Calculated properties

According to r2SCAN ΔSCF on r2SCAN+rVV10 geometries, a surface Si atom (bonded to F and 2 Si, and to C of the adsorbate; 1.3 Å below the adsorbate-free surface's top heavy atom) beside reacted hexafluoroacetylacetone (enol) (inserted into a surface Si-Si bond) on dimerized Si(100) (2×1) with a monolayer of F, one on each dimer atom (coverage 0.85 per nm²) (remark: its lab check passed, but had no case like this; other products may be lower) has a Si 2p3/2 BE (vs. E$_{vac}$ of the adsorbate-free surface, one-point calibration to experiment) of 107.10 eV, a Si 2p3/2 core-level shift with respect to the substrate line of 1.56 eV, an initial-state part of BE(Si 2p3/2) − BE(substrate Si 2p3/2) of 0.95 eV and a final-state relaxation term in BE(Si 2p3/2) − BE(substrate Si 2p3/2) of 0.61 eV.
At the HSE06 ΔSCF on r2SCAN+rVV10 geometries level, a surface Si atom (bonded to 3 N, and to O of the adsorbate; 0.3 Å below the adsorbate-free surface's top heavy atom) beside reacted Mo(CO)6 (split into C5MoO5 (on N and Si) and CO (on N and Si)) on clean β-Si$_{3}$N$_{4}$(0001) slab (coverage 0.67 per nm²) (remark: its lab check passed, but had no case like this; the surface is metastable, as it has a lower form; other products may be lower) shows a Si 2p3/2 BE (vs. E$_{vac}$ of the adsorbate-free surface, one-point calibration to experiment) of 107.09 eV and a Si 2p3/2 core-level shift with respect to the substrate line of 0.27 eV.
At the r2SCAN ΔSCF on r2SCAN+rVV10 geometries level, a Si atom (in SiH; bonded to H, and to 3 Pd of the surface) of the adsorbed product of the step SiH4 → SiH3* + H* on adsorbate-free Pd (111) facet (coverage 0.95 per nm²) (remark: its lab check passed, but had no case like this; the product may have lower forms) shows a BE(Si 2p3/2) relative to the Fermi edge with single-line experimental calibration of 99.85 eV.
At the PBEsol ΔSCF on r2SCAN+rVV10 geometries level, a Si atom (in Cl2HOSi; bonded to O and 2 Cl, and to O of the surface) of the adsorbed product of the step O-SiCl3* + H2O → O-SiCl2(OH)* + HCl (earlier: SiCl4 binds at O-H and loses Cl as HCl) on amorphous InGaZnO$_{4}$ surface with OH at an areal density of 6.9 nm⁻² (coverage 0.86 per nm²) (remark: its lab check passed, but had no case like this; one small patch, and a learned potential made the glass; the surface is metastable, as it has a lower form; the product may have lower forms) shows a Si 2p3/2 BE (vs. E$_{vac}$ of the adsorbate-free surface, one-point calibration to experiment) of 107.29 eV.
According to r2SCAN ΔSCF on r2SCAN+rVV10 geometries, a Si atom (bonded to 2 Cl and Si, and to 2 O of the surface) of intact adsorbed Si2Cl6 on hydroxylated monoclinic ZrO$_{2}$($\bar{1}$11) surface (4.5 bridging OH/nm²) (coverage 0.75 per nm²) (remark: its lab check passed, but had no case like this; partly dissociated, with a bond stretched by over 18%; a bond of the surface opens) has a Si 2p3/2 BE (vs. E$_{vac}$ of the adsorbate-free surface, one-point calibration to experiment) of 106.96 eV.
At the r2SCAN ΔSCF on r2SCAN+rVV10 geometries level, a surface Si atom (bonded to 3 Co, and to O of the adsorbate; 0.3 Å above the adsorbate-free surface's top heavy atom) beside intact adsorbed RuO4 on (111)-oriented CoSi$_{2}$ with a bare surface ending in the atomic planes Si, Co, Si (coverage 0.91 per nm²) (remark: its lab check passed, but had no case like this; partly dissociated, with a bond stretched by over 18%; may be in another magnetic state; at best metastable, as a reacted form is lower; a bond of the surface opens) shows a BE(Si 2p3/2) relative to the Fermi edge with single-line experimental calibration of 98.90 eV, a Si 2p3/2 core-level shift with respect to the substrate line of -0.49 eV, an initial-state part of BE(Si 2p3/2) − BE(substrate Si 2p3/2) of 0.02 eV and a final-state relaxation term in BE(Si 2p3/2) − BE(substrate Si 2p3/2) of -0.51 eV.
According to HSE06 ΔSCF on r2SCAN+rVV10 geometries, a Si atom (in C2H6ClSi; bonded to 2 C and Cl, and to O of the surface) of reacted SiMe2Cl2 (split into C2H6ClSi (on O) and Cl (on Al)) on bare α-Al2O3(0001) (coverage 0.73 per nm²) (remark: its lab check passed, but had no case like this; other products may be lower) has a Si 2p3/2 BE (vs. E$_{vac}$ of the adsorbate-free surface, one-point calibration to experiment) of 106.86 eV.
At the PBEsol ΔSCF on r2SCAN+rVV10 geometries level, a Si atom (in C4H11NSi; bonded to 2 H and N, and to 3 Mo of the surface) of reacted SiH3(NEt2) (split into C4H11NSi (on Mo) and 2 × H (on Mo)) on adsorbate-free Mo (110) facet (coverage 0.89 per nm²) (remark: its lab check passed, but had no case like this; other products may be lower) shows a BE(Si 2p3/2) relative to the Fermi edge with single-line experimental calibration of 100.14 eV.
At the RPBE ΔSCF on r2SCAN+rVV10 geometries level, a Si atom (in Cl2HSi; bonded to H and 2 Cl, and to 4 Cu of the surface) of reacted SiHCl3 (split into Cl2HSi (on Cu) and Cl (on Cu)) on adsorbate-free Cu (100) facet (coverage 0.99 per nm²) (remark: its lab check passed, but had no case like this; other products may be lower) shows a BE(Si 2p3/2) relative to the Fermi edge with single-line experimental calibration of 100.97 eV.
According to r2SCAN ΔSCF on r2SCAN+rVV10 geometries, a Si atom (in H2ISi; bonded to 2 H and I, and to As of the surface) of reacted SiH2I2 (split into H2ISi (on As) and I (on Ga)) on bare GaAs(110) (coverage 0.74 per nm²) (remark: its lab check passed, but had no case like this; other products may be lower) has a Si 2p3/2 BE (vs. E$_{vac}$ of the adsorbate-free surface, one-point calibration to experiment) of 106.17 eV.
At the PBEsol ΔSCF on r2SCAN+rVV10 geometries level, a surface Si atom (bonded to O and 2 C, and to O of the adsorbate; 1.4 Å below the adsorbate-free surface's top heavy atom) beside reacted SO2 (turned into CH3O2S (with CH3 from the slab, on Si)) on α-cristobalite SiO2(101) with 2.4 OSiMe3 and 2.4 OH per nm² (coverage 0.61 per nm²) (remark: its lab check passed, but had no case like this; one of several forms of this termination; other products may be lower) shows a Si 2p3/2 BE (vs. E$_{vac}$ of the adsorbate-free surface, one-point calibration to experiment) of 106.33 eV and a Si 2p3/2 core-level shift with respect to the substrate line of -1.25 eV.
According to HSE06 ΔSCF on r2SCAN+rVV10 geometries, a surface Si atom (bonded to H, 2 Si and Ge, and to B of the adsorbate; 0.2 Å below the adsorbate-free surface's top heavy atom) beside intact adsorbed BH3 on hydrogen-passivated Si$_{0.5}$Ge$_{0.5}$(100)-2×1 surface (one H on each dimer atom) (coverage 0.82 per nm²) (remark: its lab check passed, but had no case like this; one random arrangement of the alloy) has a Si 2p3/2 BE (vs. E$_{vac}$ of the adsorbate-free surface, one-point calibration to experiment) of 104.93 eV and a Si 2p3/2 core-level shift with respect to the substrate line of 0.93 eV.
At the PBEsol ΔSCF on r2SCAN+rVV10 geometries level, a Si atom (in SiH3; bonded to 3 H, and to N of the surface) of the adsorbed product of the step SiH3(NiPr2) → SiH3* + NiPr2* on bare AlN(10-10) (coverage 1.08 per nm²) (remark: its lab check passed, but had no case like this; the product may have lower forms) shows a Si 2p3/2 BE (vs. E$_{vac}$ of the adsorbate-free surface, one-point calibration to experiment) of 106.18 eV.